First-principles data

In the lab, TiN (Fm-3m) shows a formation enthalpy of -80.5 kcal/mol (face-centred cubic).
Task: estimate the GGA-PBE result for rock-salt TiN (Fm-3m) (remark: doubtful: it includes the strain energy of another functional's geometry).
Answer: ΔH<sub>f</sub> -1.73 eV atom⁻¹

Q: What does DFT-LDA give for titanium-site antimony (SbTi) in a sheet of TiTe<sub>2</sub> (14.3% Sb doping)?
A: The electronic DOS in a window of about ±0.4 eV centered on the Fermi energy is 0.407 states/eV per atom.